Calculations on randomly placed Ta atoms on Zr sites in zirconium nitride [Fm-3m] (c = 12.0/100 per lattice site, or 24% relative to Zr sites only) with PBEsol yield a ρ_calc of 9.20 g/cm^3 and a volume dilatation referred to a perfect lattice of as many sites (uncertain by no less than 0.5 percentage points) of -3.1 %.

Calculations on a surface Zn atom (bonded to 3 O, and to N of the adsorbate; 1.1 Å below the adsorbate-free surface's top heavy atom) beside the adsorbed product of the step O-In(NMe2)2* + H2O → O-In(NMe2)(OH)* + HNMe2 (earlier: In(NMe2)3 monomer binds at O-H and loses NMe2 as HNMe2) on hydroxylated wurtzite ZnO(0001) (5.6 bridging OH/nm²) (adsorption density 0.92 nm⁻²) with r2SCAN ΔSCF on r2SCAN+rVV10 geometries (remark: its lab check passed, but had no case like this; the slab has an unscreened polarization field; the product may have lower forms) yield a final-state (screening) contribution to the Zn 2p3/2 binding energy shift from the substrate line of -0.01 eV.